| compound | symmetry | case | method | remark | result |
|---|---|---|---|---|---|
| MnAl | Pm-3m, no. 221 | under biaxial strain of +2% in the (111) plane, other dimensions fixed | TPSS | - | total magnetic moment per atom 1.60 μ_B/atom |
| Ta2Nb2Pt | Cm, no. 8 | - | optB88-vdW | doubtful: it includes the strain energy of another functional's geometry | E_f -0.22 eV per atom |